First-principles data

formula	system	method	remark	direction-averaged optical permittivity
polar orthorhombic (Pca21) HfO2 with Al on 3.12% of the cation sites, Sc on 3.12% of the cation sites and compensating vacancies on 1.56% of the O sites	stress-free, one quasi-random Hf30AlScO63 cell	DFT-HSE06	not checked against measurements	4.35
ZrO₂:Ba,W (3.12 and 3.12 cat%, respectively) in the monoclinic P21/c phase	stress-free, one quasi-random Zr30BaWO64 cell	r2SCAN+rVV10	not checked against measurements	4.98
Pca2₁ Hf₀.₅Zr₀.₅O₂ with 12.5% Ta on cation sites and 6.25% N on anion sites	stress-free, one quasi-random Hf14Zr14Ta4O60N4 cell	DFT (LDA)	not checked against measurements	5.72
P21/c-phase Hf₀.₅Zr₀.₅O₂ with 6.25% of cation sites Gd, 3.12% of cation sites Ge and 1.56% of O sites vacant to compensate charge	stress-free, one quasi-random Zr15Hf14Gd2GeO63 cell	DFT-HSE06	not checked against measurements	4.31